Calculated properties

methylated amorphous SiO2 (a model of SiOCH), with 2.8 Si-CH3 and 1.4 OH per nm², tricarbonyl(trimethylenemethane)ruthenium adsorbed on a full inhibitor layer of octylphosphonic acid (bound by OctPO3H2 + OH* → PC8H18O3* + H2O; 0.7 per nm²), 1.45 nm² cell by transition-state theory on ωB97M-V//r²SCAN+rVV10 (remark: not checked against measurements; one patch of a glass that a learned potential made; the slab may have a lower form; with estimated vibrations) → Arrhenius activation energy Ea,des for desorption of the intact molecule, T = 250 °C 0.58 eV, decadic logarithm of the molecular desorption rate constant in s⁻¹ at 150 °C 10.6, decadic logarithm of the molecular desorption rate constant in s⁻¹ at 250 °C 11.9, decadic logarithm of the molecular desorption rate constant in s⁻¹ at 350 °C 12.8